Computed values

According to B3LYP-D4/C-PCM with no outer waters, aqueous-phase [Ru(C3H4N2)(OH)(H2O)4]+ (octahedral, singlet, ligand bound by 1 ring N, protonated at ring N; ligand, in any protonation state: imidazole) has a highest normal-mode frequency (harmonic) of 3815 cm^-1.
At the r2SCAN meta-GGA level, HfO2 (space group P21/c) (baddeleyite cell with a < b < c and β = 100°, uniaxially strained normal to the (100) plane at fixed in-plane lattice parameters) (remark: past the first instability in r2SCAN) shows a Cauchy stress at 12% tensile strain of 34.9 GPa and a Cauchy stress at 12.4% tensile strain of 35.1 GPa.
At the r2SCAN+rVV10 level, the reaction Si(nPr)(OMe)3 → Si(nPr)(OMe)2* + OMe* (Si(nPr)(OMe)3 = trimethoxy(propyl)silane) on bare (110) face of tungsten (1.13 nm² periodic slab model) (remark: not checked against measurements) shows a ΔE_rxn (separated reactants → adsorbed products, surface annealed) of -3.14 eV.
According to PBE0-D3(BJ)//ωB97X-D3(BJ), cleavage of the Si(O)H–OH bond in gas-phase Si(O)H(OH) (remark: not checked against measurements) has a dissociation energy at 0 K of 5.23 eV.
At the rev-vdW-DF2 level, H2O2* on Rh(111) (remark: some starts fell apart, so it may be short-lived) shows a change in zero-point energy upon adsorption of 0.01 eV, a total net Bader charge summed over the adsorbate atoms of -0.02 e, a ΔΦ_ads at an area of 1.01 nm² per adsorbate of 0.01 eV and a top harmonic vibrational frequency of the adsorbed species of 3473 cm^-1.
At the ωB97M-V//ωB97X-D3(BJ) level, gaseous Ni(OMe)2 (name: dimethoxonickel) (remark: not checked against measurements; spin-contaminated) shows a vertical ionisation energy (VIE) of 9.43 eV.
According to HSE06 (relaxed in HSE06), an O vacancy holding one H in amorphous Ga-Zn oxide (Ga:Zn = 1:5) (Fermi level at the CB minimum, reservoirs ½O2 and ½H2) (remark: a learned potential made the glass; not checked against measurements) has a standard deviation of the defect formation energy across sites (q = +1) of 0.43 eV.
According to B2GP-PLYP-D3(BJ)//ωB97X-D3(BJ), the electron-attachment-induced fragmentation of vapor-phase CH2BrI into CH2Br⁻ and neutral I (remark: not checked against measurements) has a thermodynamic energy threshold E_thr at 0 K of 1.30 eV.
According to rev-vdW-DF2, substitutional S on the W site of freestanding single-layer Janus WSSe (2H phase) (remark: an unsure charge correction; such values missed their lab check) has a (−/2−) level relative to the valence band maximum of 2.26 eV, a (−/2−) level's depth below the conduction band minimum of -0.51 eV and a CTL (-1/-2) w.r.t. vacuum of -3.38 eV.
According to HSE06 ΔSCF on r2SCAN+rVV10 geometries, a Zn atom (bonded to 2 Cl, and to 2 O of the surface) of intact adsorbed ZnCl2 on pristine am-InGaZnO4 surface (0.86 nm⁻² coverage) (remark: not checked against measurements; one small patch, and a learned potential made the glass) has a shift in Zn 2p3/2 core ionisation energy relative to zinc attached to 2 Cl in ZnCl2 gas of -2.30 eV.
At the HSE06-D3//r2SCAN+rVV10 level, hexafluorobutadiene adsorbed on amorphous Si3N4 with 4.3 NH2 and 4.3 NH per nm² (molecular adsorbate, areal density 0.86 nm⁻²) (remark: not checked against measurements; one small patch, and a learned potential made the glass; the surface is metastable, as it has a lower form; at best metastable, as a reacted form is lower in r2SCAN+rVV10) shows a ΔE_ads (negative means binding) of -0.50 eV.
According to ωB97M-V/C-PCM//B3LYP-D4, the aqueous cleavage of the Si-C bond of SiF3-CH(SiH3)2 (a cluster model of SiC or SiCO) by acid hydrolysis with H3O⁺ (3 further explicit waters, etchant at 1 mol/L, associative path) (remark: this method missed its lab check; probably too high, as the hydronium must stay beside the bond) has a ΔG(separated reactants → reactant complex) at 25 °C of 46.1 kJ mol⁻¹, a free energy of activation from the separated reactants to the first transition state at 25 °C (Si–O bond formation with 2 hydrogen transfers) of 110.4 kJ mol⁻¹, a Gibbs energy of the addition intermediate at 25 °C measured from the isolated reactants of 101.9 kJ mol⁻¹, a Gibbs energy of the second transition state relative to the separated reactants (Si-O forms, Si-C breaks and H transfer, 25 °C) of 197.4 kJ/mol and a ΔG of the product complex vs. separated reactants (25 °C) of -4.9 kJ mol⁻¹.
According to harmonic transition-state theory on rev-vdW-DF2, the O-transfer step from adsorbed CHCHO to the Ir(111) surface, CHCHO* → C2H2* + O* (remark: this method missed its lab check on barriers) has a log10 of the forward rate coefficient in s⁻¹ at 200 °C of -1.1, a log10 of the forward rate coefficient in s⁻¹ at 300 °C of 1.4, a log10 of the forward rate coefficient in s⁻¹ at 400 °C of 3.1 and a lg(k_rev/s⁻¹) at 300 °C, site-normalised, unit coverages of 0.4.
According to harmonic transition-state theory on RPBE//rev-vdW-DF2, CH3I* dissociation to CH3* + I* on the RhAl(110) surface exposing both Al and Rh has a log10 of the forward rate coefficient in s⁻¹ at 200 °C of 5.0, a log10 of the forward rate coefficient in s⁻¹ at 300 °C of 6.4, a log10 of the forward rate coefficient in s⁻¹ at 400 °C of 7.4, a lg(k_rev/s⁻¹) at 300 °C, site-normalised, unit coverages of -1.6 and a log10 of the reactive uptake coefficient per gas-surface collision at T = 300 °C of -6.9.
According to B2GP-PLYP-D3(BJ)//ωB97X-D3(BJ), dissociative ionization of gaseous VS by electron impact to form V⁺ + S + 2 e⁻ (remark: not checked against measurements) has a thermodynamic energy threshold E_thr at 0 K of 10.80 eV.
At the ωB97M-V//ωB97X-D3(BJ) level, the gas-phase oxidative addition Ir(acac)(CO) + CH4 → IrH(acac)(CH3)(CO) (acac: acetylacetonate) (remark: this method missed its lab check on transition metals' reaction enthalpies) shows an enthalpy of reaction at 298 K of -117.1 kJ mol⁻¹, a reaction Gibbs energy Δ_rG at 100 °C and 1 bar of -67.4 kJ mol⁻¹, a reaction Gibbs energy Δ_rG at 200 °C and 1 bar of -54.0 kJ mol⁻¹, a reaction Gibbs energy Δ_rG at 300 °C and 1 bar of -40.8 kJ mol⁻¹ and a reaction Gibbs energy Δ_rG at 400 °C and 1 bar of -27.8 kJ mol⁻¹.